platinum nickel germanide PtNiGe₂ [Pmn2₁], (100)-oriented surface, 3.6 Å film / vdW-DF-cx (remark: doubtful: it includes the strain energy of another functional's geometry) / surface energy: 1.25 J/m2